DFT results

PET-MAD-S 1.6 (machine-learned potential) gives BaMg2PAs (space group P3m1) an atomic volume of 26 Å^3/atom.
vdW-DF-cx gives Ca2VO3 (space group Immm) (+0.8% uniaxial strain along [010]) a computed energy gap of 1.1 eV.
r2SCAN+rVV10 gives Pb4SSe2Te (space group P2/m) an atomic volume of 30 Å^3/atom.
HSE06 gives strontium calcium magnesium arsenide (SrCaMgAs2) (space group Cmc21) an E_f of -1.2 eV atom⁻¹.
vdW-DF-cx predicts that intermetallic Ba3CaAu (space group Pm-3m) has a density of states within about 0.2 eV of the Fermi energy of 0.636 states/eV per atom, an isotropic shear modulus μ (Hill approximation) of 8.46 GPa, a Young's modulus (Voigt–Reuss–Hill average) of 22.73 GPa, a single-crystal elastic constant C11 of 43.30 GPa, a single-crystal elastic constant C12 of 14.57 GPa and a single-crystal elastic constant C44 of 5.85 GPa.
r2SCAN predicts that intermetallic Cu3Al2 (space group I4/mmm) (constrained to the Pd3Al2 lattice) has a (ρλ)_c of 12.19 10⁻¹⁶ Ω m².
TM gives WIr3 (space group Pm-3m) a density of states within about 0.2 eV of the Fermi energy of 0.692 states/eV per atom and a mean Fermi velocity ⟨vF⟩ of 4.588 10⁵ m/s.
r2SCAN predicts that copper hafnium phosphide (Cu2HfP2) (space group P-3m1) (pressure: 2 GPa) has a computed energy gap of 0.0 eV.
PBEsol gives intermetallic BaHfAu2Ga2 (space group P-6m2) a density of states within about 0.2 eV of the Fermi energy of 0.502 states/eV per atom, an isotropic shear modulus μ (Hill approximation) of 37.70 GPa, a Young's modulus (Voigt–Reuss–Hill average) of 98.08 GPa, a single-crystal elastic constant C11 of 175.8 GPa, a single-crystal elastic constant C12 of 87.93 GPa and a single-crystal elastic constant C13 of 34.15 GPa.
PET-OMat-S (machine-learned potential) gives intermetallic Y3Fe2Mg (space group P4/mmm) an E_f of 0.1 eV atom⁻¹.
HISS predicts that potassium lithium fluoride (KLi2F3) (space group Immm) (biaxially strained by -0.8% in the (010) plane) has a lowest optical phonon frequency at Γ (imaginary shown as negative) of 130.4 cm^-1.
PBEsol predicts that potassium sodium copper arsenide (KNaCuAs) (space group Ama2) has a polycrystalline longitudinal sound velocity of 3.460 km/s, a speed of sound (shear waves, polycrystal) of 1.781 km/s and a ΘD (elastic) of 205.7 K.
HSE06 gives intermetallic Ta8Al (space group I4/mmm) (biaxially strained by +1% in the (001) plane) a density of states within about 0.2 eV of the Fermi energy of 0.765 states/eV per atom, a total energy per atom referenced to zero strain of 2.519 meV per atom and an average of the two in-plane principal stresses (tension taken as positive) of 1.936 GPa.
PBEsol predicts that rubidium thallium bromide (Rb4TlBr5) (space group I4) has a single-crystal elastic constant C44 of 3.75 GPa, a maximum phonon frequency at Γ (simulation cell) of 94.96 cm^-1, a ν_VRH of 0.300, a polycrystalline longitudinal sound velocity of 2.465 km/s, a speed of sound (shear waves, polycrystal) of 1.318 km/s and a ΘD (elastic) of 129.2 K.
r2SCAN+D3(BJ) gives NbBSe (space group R-3m) (uniaxially strained by +0.75% along [1-100]) an atomic volume of 15 Å^3/atom.
SCAN+rVV10 predicts that hexagonal InGaO3 (space group P63/mmc) (+2.25% shear deformation between [0001] and [11-20]) has a total energy per atom referenced to zero strain of 0.473 meV per atom and a shearing stress of 2.240 GPa.
r2SCAN predicts that intermetallic HfZrMoCu (space group F-43m) (constrained to the HfZrMoIr lattice) has an electrical resistivity at 300 K of 19 μΩ-cm.
HSE06 predicts that Pd5CdSe (space group P4/mmm) has a computed energy gap of 0.0 eV.
SG4 gives tungsten vanadium nitride (W3VN4) (space group Pm) a computed energy gap of 0.0 eV.
HSE12 gives lead tungsten oxide (PbWO3) (space group Pm-3m) a bulk modulus K of 229 GPa.
PBEsol gives ordered ZnS0.5Te0.5 (space group P-4m2) an E_f of -0.6 eV atom⁻¹.
r2SCAN gives ordered TiTa0.5Nb1.5 (space group Cmmm) a density of states within about 0.2 eV of the Fermi energy of 1.636 states/eV per atom.
LDA predicts that Sr2Ca2Mg2SbAsP2 (space group Cm) has a CBM effective mass of 0.30 mₑ.
r2SCAN+SOC predicts that bismuth telluride (BiTe) (space group Fm-3m) has a density of states within about 0.2 eV of the Fermi energy of 0.472 states/eV per atom and a mean Fermi velocity ⟨vF⟩ of 10.90 10⁵ m/s.
HSE06 gives CdB2GeO6 (space group R-3) a single-crystal elastic constant C13 of 95.77 GPa, a single-crystal elastic constant C33 of 182.7 GPa, a single-crystal elastic constant C44 of 47.05 GPa, a ν_VRH of 0.301, a polycrystalline longitudinal sound velocity of 7.100 km/s and a speed of sound (shear waves, polycrystal) of 3.788 km/s.
LDA gives intermetallic TiPb (space group Cmcm) a density of states within about 0.2 eV of the Fermi energy of 0.740 states/eV per atom and a mean Fermi velocity ⟨vF⟩ of 2.110 10⁵ m/s.
HSE06 gives Ba3Be3As2PH3 (space group R3) (remark: doubtful: it includes the strain energy of another functional's geometry) a BaBePH–BaBeAsH mixing energy (P3m1 endmembers as reference) of -0.126 meV per atom.
HSE06 predicts that strontium ruthenium phosphide (SrRuP) (space group P4/nmm) (biaxially strained by -2.4% in the (001) plane) has a density of states within about 0.2 eV of the Fermi energy of 0.425 states/eV per atom, a total energy per atom referenced to zero strain of 17.35 meV per atom and an average of the two in-plane principal stresses (tension taken as positive) of -4.692 GPa.
SevenNet-l3i5 (machine-learned potential) gives GaGeSb (space group P-3m1) an E_f of -0.1 eV atom⁻¹.
PET-OMAD-S+D3(BJ) (machine-learned potential) gives InGa5BAs7 (space group R3m) (-3% uniaxial strain along [0001]) an atomic volume of 21 Å^3/atom.
PBEsol+D3(BJ) predicts that Sr2GeO4 (space group P21/c) has an atomic volume of 14 Å^3/atom.
HSE06 gives intermetallic IrAgCu2 (space group P4/mmm) (pressure: 10 GPa) a density of states within about 0.2 eV of the Fermi energy of 0.571 states/eV per atom and a mean Fermi velocity ⟨vF⟩ of 5.209 10⁵ m/s.